Calculated properties

r2SCAN ΔSCF on r2SCAN+rVV10 geometries run on clean Mo(110), Cl atom (in Cl3Ti; bonded to Ti, and to 2 Mo of the surface; Cl-Ti 2.46 Å, Cl-surface Mo 2.56 to 2.87 Å) of the adsorbed product of the step TiCl4 → TiCl3* + Cl*, coverage 0.89 × 10¹⁴ cm⁻² (remark: not checked against measurements; the product may have lower forms) finished: Cl 2p3/2 BE shift (after adding the work function of the surface without adsorbates, reference: Cl attached to Ti in TiCl₄ vapor) = -2.12 eV, initial-state contribution to the Cl 2p3/2 core-level shift relative to Cl bonded to Ti in gas-phase TiCl₄, with the work function of the adsorbate-free surface added = 0.42 eV, screening term in ΔE_B(Cl 2p3/2) relative to Ti-bound Cl in TiCl₄(g), with the adsorbate-free work function φ added to the Fermi-referenced E_B = -2.54 eV
PBEsol ΔSCF on r2SCAN+rVV10 geometries run on (101)-oriented α-cristobalite SiO₂ with 4.9 × 10¹⁴ surface Si-CH₃ groups/cm², Cl atom (bonded to Al) of intact adsorbed AlMe2Cl, coverage 0.61 × 10¹⁴ cm⁻² (remark: not checked against measurements) finished: core-level Cl 2p3/2 binding-energy shift (relative to Cl bonded to Al in gaseous AlMe2Cl) = -2.05 eV
PBEsol ΔSCF on r2SCAN+rVV10 geometries run on bare Si(100), with buckled dimers (p(2×2)), Cl atom (bonded to Si of the surface) of reacted SiHCl3 (split into Cl2HSi (on Si) and Cl (on Si)), coverage 0.85 per nm² (remark: not checked against measurements; other products may be lower) finished: Cl 2p3/2 XPS chemical shift referenced to the Cl atom bonded to Si in the free SiHCl₃ molecule = -2.60 eV
PBEsol ΔSCF on r2SCAN+rVV10 geometries run on clean Ir(111), Cl atom (in Cl3MoO; bonded to Mo) of reacted MoOCl4 (split into Cl3MoO (on Ir) and Cl (on Ir)), coverage 0.98 × 10¹⁴ cm⁻² (remark: not checked against measurements; other products may be lower; a charge-transfer final state, so the main line may lie higher) finished: Cl 2p3/2 BE shift (after adding the work function of the surface without adsorbates, reference: Cl attached to Mo in MoOCl₄ vapor) = -2.10 eV
r2SCAN ΔSCF on r2SCAN+rVV10 geometries run on hydroxyl-covered monoclinic HfO₂(-111) with OH densities of 2.3 nm⁻² (terminal) and 2.3 nm⁻² (bridging), Cl atom (in Cl4Ta; bonded to Ta, and to Hf of the surface; Cl-Ta 2.44 Å, Cl-surface Hf 2.81 Å) of the adsorbed product of the step O-H* + TaCl5 → O-TaCl4* + HCl, coverage 0.76 × 10¹⁴ cm⁻² (remark: not checked against measurements; the product may have lower forms) finished: Cl 2p3/2 CLS w.r.t. site-averaged Ta-bound Cl in TaCl₅(g) = -2.24 eV, initial-state part of the Cl 2p3/2 shift (relative to Cl bonded to Ta in gaseous TaCl5, the mean over its unlike such atoms) = -1.19 eV, final-state (screening) part of the Cl 2p3/2 shift (relative to Cl bonded to Ta in gaseous TaCl5, the mean over its unlike such atoms) = -1.05 eV
r2SCAN ΔSCF on r2SCAN+rVV10 geometries run on Si₃N₄(0001) (β phase, NH₂: 6.0 nm⁻², NH: 6.0 nm⁻²), Cl atom (in C3H7Cl2Si; bonded to Si; one of 2 alike) of the adsorbed product of the step N-H* + Si(nPr)Cl3 → N-Si(nPr)Cl2* + HCl, coverage 0.67 × 10¹⁴ cm⁻² (remark: not checked against measurements; the product may have lower forms) finished: core-level Cl 2p3/2 binding-energy shift (relative to Cl bonded to Si in gaseous Si(nPr)Cl3) = -2.17 eV, initial-state part of the Cl 2p3/2 shift (relative to Cl bonded to Si in gaseous Si(nPr)Cl3) = -1.15 eV, final-state (screening) part of the Cl 2p3/2 shift (relative to Cl bonded to Si in gaseous Si(nPr)Cl3) = -1.02 eV
PBEsol ΔSCF on r2SCAN+rVV10 geometries run on bare Ru(0001), Cl atom (bonded to Nb, and to 2 Ru of the surface; one of 2 alike) of intact adsorbed NbCl5, coverage 0.99 per nm² (remark: not checked against measurements) finished: ΔE_B(Cl 2p3/2) vs. NbCl₅(g) (Cl bound to Nb, 2.32 Å from its heavy neighbor) after adding the work function Φ of the adsorbate-free surface = -1.35 eV
r2SCAN ΔSCF on r2SCAN+rVV10 geometries run on bare MgO(100) surface, Cl atom (bonded to Si, and to Mg of the surface) of intact adsorbed SiMe3Cl, coverage 0.71 × 10¹⁴ cm⁻² (remark: not checked against measurements; at best metastable, as a reacted form is lower) finished: Cl 2p3/2 binding energy shift relative to Cl bonded to Si in gas-phase trimethylchlorosilane = -0.45 eV, initial-state part of the Cl 2p3/2 shift (relative to Cl bonded to Si in gaseous SiMe3Cl) = 0.53 eV, final-state (screening) part of the Cl 2p3/2 shift (relative to Cl bonded to Si in gaseous SiMe3Cl) = -0.98 eV
r2SCAN ΔSCF on r2SCAN+rVV10 geometries run on bare RuAl(110) surface, Cl atom (bonded to Mo) of intact adsorbed MoOCl4, coverage 1.00 × 10¹⁴ cm⁻² (remark: not checked against measurements; at best metastable, as a reacted form is lower; a charge-transfer final state, so the main line may lie higher) finished: Cl 2p3/2 BE shift (after adding the work function of the surface without adsorbates, reference: Cl attached to Mo in MoOCl₄ vapor) = -3.36 eV, screening term in ΔE_B(Cl 2p3/2) relative to Mo-bound Cl in MoOCl₄(g), with the adsorbate-free work function φ added to the Fermi-referenced E_B = -2.00 eV
r2SCAN ΔSCF on r2SCAN+rVV10 geometries run on bare CoSi2(111), ending in a Si-Co-Si trilayer, Cl atom (bonded to Si and Co of the surface) of reacted InCl3 (split into Cl2In (on Co and Si) and Cl (on Co and Si)), coverage 0.91 per nm² (remark: not checked against measurements; other products may be lower) finished: Cl 2p3/2 BE shift (after adding the work function of the surface without adsorbates, reference: Cl attached to In in InCl₃ vapor) = -1.85 eV, initial-state contribution to the Cl 2p3/2 core-level shift relative to Cl bonded to In in gas-phase InCl₃, with the work function of the adsorbate-free surface added = 0.91 eV, screening term in ΔE_B(Cl 2p3/2) relative to In-bound Cl in InCl₃(g), with the adsorbate-free work function φ added to the Fermi-referenced E_B = -2.76 eV
PBEsol ΔSCF on r2SCAN+rVV10 geometries run on bare amorphous InGaZnO4, Cl atom (in Cl3Si; bonded to Si, and to Zn of the surface) of reacted SiCl4 (split into Cl3Si (on O and Zn) and Cl (on Ga)), coverage 0.86 per nm² (remark: not checked against measurements; one small patch, and a learned potential made the glass; other products may be lower) finished: Cl 2p3/2 XPS chemical shift referenced to the Cl atom bonded to Si in the free SiCl₄ molecule = -0.50 eV
RPBE ΔSCF on r2SCAN+rVV10 geometries run on bare NiSi(010), in the setting Pnma, whose b is the shortest axis, Cl atom (bonded to Si of the surface) of reacted SiHCl3 (split into Cl2HSi (on Ni and Si) and Cl (on Si)), coverage 0.89 per nm² (remark: not checked against measurements; the thin slab distorts; the surface is metastable, as it has a lower form; other products may be lower) finished: Cl 2p3/2 BE shift (after adding the work function of the surface without adsorbates, reference: Cl attached to Si in SiHCl₃ vapor) = -3.25 eV
RPBE ΔSCF on r2SCAN+rVV10 geometries run on bare NiAl(110) surface, Cl atom (bonded to Al and 2 Ni of the surface) of reacted SiCl4 (split into Cl3Si (on Al and Ni) and Cl (on Al and Ni)), coverage 1.08 × 10¹⁴ cm⁻² (remark: not checked against measurements; other products may be lower) finished: Cl 2p3/2 BE shift (after adding the work function of the surface without adsorbates, reference: Cl attached to Si in SiCl₄ vapor) = -3.09 eV
r2SCAN ΔSCF on r2SCAN+rVV10 geometries run on bare α-Al₂O₃ (0001) substrate, Cl atom (bonded to Si; one of 4 alike) of intact adsorbed Si2Cl6, coverage 0.73 × 10¹⁴ cm⁻² (remark: not checked against measurements; at best metastable, as a reacted form is lower) finished: Cl 2p3/2 XPS chemical shift referenced to the Cl atom bonded to Si in the free Si₂Cl₆ molecule = -0.21 eV, Cl 2p3/2 XPS shift due to initial-state effects, relative to Si-bound Cl in Si₂Cl₆ vapor = 0.68 eV, final-state effect on the Cl 2p3/2 core-electron binding energy shift from Cl bonded to Si in gaseous Si₂Cl₆ = -0.89 eV
r2SCAN ΔSCF on r2SCAN+rVV10 geometries run on clean Rh(111), Cl atom (bonded to Al, and to Rh of the surface) of intact adsorbed AlMe2Cl, coverage 1.01 × 10¹⁴ cm⁻² (remark: not checked against measurements; partly dissociated, with a bond stretched by over 18%; at best metastable, as a reacted form is lower) finished: core-level Cl 2p3/2 binding-energy shift (relative to Cl bonded to Al in gaseous AlMe2Cl, after adding the adsorbate-free surface's work function) = -1.70 eV, initial-state part of the Cl 2p3/2 shift (relative to Cl bonded to Al in gaseous AlMe2Cl, after adding the adsorbate-free surface's work function) = 1.32 eV, final-state (screening) part of the Cl 2p3/2 shift (relative to Cl bonded to Al in gaseous AlMe2Cl, after adding the adsorbate-free surface's work function) = -3.02 eV
r2SCAN ΔSCF on r2SCAN+rVV10 geometries run on bare TiN(100), Cl atom (bonded to Al, and to Ti of the surface) of intact adsorbed AlMe2Cl, coverage 0.86 per nm² (remark: not checked against measurements; the hole is probably overscreened in this small cell) finished: core-level Cl 2p3/2 binding-energy shift (relative to Cl bonded to Al in gaseous AlMe2Cl, after adding the adsorbate-free surface's work function) = -2.61 eV, final-state (screening) part of the Cl 2p3/2 shift (relative to Cl bonded to Al in gaseous AlMe2Cl, after adding the adsorbate-free surface's work function) = -2.18 eV
HSE06 ΔSCF on r2SCAN+rVV10 geometries run on bare GaAs(110) surface, Cl atom (bonded to Ga of the surface) of the adsorbed product of the step MoO2Cl2 → MoO2Cl* + Cl*, coverage 0.74 × 10¹⁴ cm⁻² (remark: not checked against measurements; the product may have lower forms) finished: Cl 2p3/2 XPS chemical shift referenced to the Cl atom bonded to Mo in the free MoO₂Cl₂ molecule = -3.68 eV
PBEsol ΔSCF on r2SCAN+rVV10 geometries run on clean anatase TiO₂(101), Cl atom (bonded to 2 Ti of the surface) of the adsorbed product of the step MoO2Cl* → MoO2* + Cl* (earlier: MoO2Cl2 dissociates at its bond to Cl), coverage 0.86 × 10¹⁴ cm⁻² (remark: not checked against measurements; the product may have lower forms) finished: Cl 2p3/2 XPS chemical shift referenced to the Cl atom bonded to Mo in the free MoO₂Cl₂ molecule = -2.66 eV
r2SCAN ΔSCF on r2SCAN+rVV10 geometries run on bare InP(110) surface, Cl atom (bonded to In of the surface) of reacted HCl (split into Cl (on In) and H (on P)), coverage 0.68 × 10¹⁴ cm⁻² (remark: not checked against measurements; other products may be lower) finished: Cl 2p3/2 XPS chemical shift referenced to the Cl atom bonded to H in the free HCl molecule = -5.00 eV, Cl 2p3/2 XPS shift due to initial-state effects, relative to H-bound Cl in HCl vapor = -1.76 eV, final-state effect on the Cl 2p3/2 core-electron binding energy shift from Cl bonded to H in gaseous HCl = -3.24 eV
r2SCAN ΔSCF on r2SCAN+rVV10 geometries run on clean Co(0001), Cl atom (in Cl2MoO; bonded to Mo, and to Co of the surface) of reacted MoOCl4 (split into Cl2MoO (on Co) and 2 × Cl (on Co)), coverage 1.19 × 10¹⁴ cm⁻² (remark: not checked against measurements; other products may be lower) finished: Cl 2p3/2 BE shift (after adding the work function of the surface without adsorbates, reference: Cl attached to Mo in MoOCl₄ vapor) = -2.09 eV, initial-state contribution to the Cl 2p3/2 core-level shift relative to Cl bonded to Mo in gas-phase MoOCl₄, with the work function of the adsorbate-free surface added = 0.26 eV, screening term in ΔE_B(Cl 2p3/2) relative to Mo-bound Cl in MoOCl₄(g), with the adsorbate-free work function φ added to the Fermi-referenced E_B = -2.35 eV
HSE06 ΔSCF on r2SCAN+rVV10 geometries run on wurtzite (B4) ZnO with a bare (10-10) surface, Cl atom (in Cl3Hf; bonded to Hf) of the adsorbed product of the step HfCl4 → HfCl3* + Cl*, coverage 0.75 × 10¹⁴ cm⁻² (remark: not checked against measurements; the product may have lower forms) finished: Cl 2p3/2 XPS chemical shift referenced to the Cl atom bonded to Hf in the free HfCl₄ molecule = -1.31 eV
RPBE ΔSCF on r2SCAN+rVV10 geometries run on bare W(110), Cl atom (bonded to 3 W of the surface) of reacted TaCl5 (split into Cl4Ta (on W) and Cl (on W)), coverage 0.88 per nm² (remark: not checked against measurements; other products may be lower) finished: ΔE_B(Cl 2p3/2) vs. the mean for inequivalent Ta-bound Cl in TaCl₅(g) after adding the work function Φ of the adsorbate-free surface = -1.61 eV